Computed values

formula  symmetry  case  theory  remark  result
diamond-cubic Ge  Fd-3m  vacancy of Ge next to interstitial O  DFT (r2SCAN)  -  binding energy (positive if they attract) (v_Ge(0) + O_i(0) → v_Ge–O_i(0)) 1.21 eV; binding energy (positive if they attract) (v_Ge(-1) + O_i(0) → v_Ge–O_i(-1)) 1.19 eV; binding energy (positive if they attract) (v_Ge(-2) + O_i(0) → v_Ge–O_i(-2)) 1.03 eV
Ba2HfSe2S2  I4/mmm, no. 139  Se-site N  r2SCAN+rVV10 with HSE06 band edges  further charges may be stable  transition level above valence band (0/-1) 0.56 eV; transition level below conduction band (0/-1) 0.84 eV
Cu2MgSiTe3S  Cm  P on Si's site  r2SCAN+rVV10 with HSE06 band edges  -  unpaired electrons (charge +1) 0.00; unpaired electrons (charge 0) 1; unpaired electrons (charge -1) 0.00
beta-PaH3(210) surface  -  terminated by H over 4 H  DFT (r2SCAN)  -  work function 2.93 eV
TbMgCo4(100) surface  F-43m, no. 216  terminated by a half-occupied layer of Mg over 2 Co  DFT (r2SCAN)  -  work function 3.89 eV
Ag3BO3  R-3c, no. 167  O-site C, in equilibrium with the phases into which the crystal would decompose  r2SCAN with HSE06 band edges  -  formation energy with Fermi level at valence band top (charge -2) 13.18 eV
VOs(100) surface  Pm-3m, no. 221  terminated by a half-occupied layer of V over Os  DFT (r2SCAN)  -  tensile surface stress averaged over directions 6.6 N/m
Cu2GaAlSe4  I-42m, no. 121  Cu-site Mg, in the growth that favours it most  r2SCAN with HSE06 band edges  -  formation energy with Fermi level at valence band top (charge +1) -0.14 eV; formation energy with Fermi level at valence band top (charge 0) 1.21 eV
Ga5As3Se3  Pmm2  Se vacancy, site 1b at 0 0.5 0.76  hybrid DFT (HSE06)  -  transition level above valence band (+2/0) 0.06 eV; transition level below conduction band (+2/0) 1.41 eV; transition level above valence band (0/-1) 1.25 eV; transition level below conduction band (0/-1) 0.22 eV
Y2Co(SO4)2(TeO3)2  P-1  (010) surface, ending in O over O and OTe  r2SCAN+U  -  computed gap at face 3.66 eV
C12H22CaO14  C2, no. 5  -  r2SCAN+rVV10  -  layer thickness between outermost nuclei 8.18 Å; layer spacing in the crystal 8.84 Å; shortest contact between layers 1.84 Å
BiMoS  C2/m, no. 12  -  r2SCAN+rVV10  -  volume 21.9 Å³ per atom